DFT results

Calculations on Pt3Pd in Cmmm (-0.5% uniaxial strain along [100]) with AM05 yield a N(E) within ~0.2 eV of E<sub>F</sub> of 1.826 states/eV per atom.